Computed values

Task: estimate the B3LYP result for Cu$_{3}$SSe$_{3}$V [R3m, #160] (remark: doubtful: it includes the strain energy of another functional's geometry).
Answer: energy of mixing ΔE$_{mix}$ (reference states: Cu$_{3}$VS$_{4}$ and Cu$_{3}$VSe$_{4}$, both in space group P$\bar{4}$3m) -1.233 meV atom⁻¹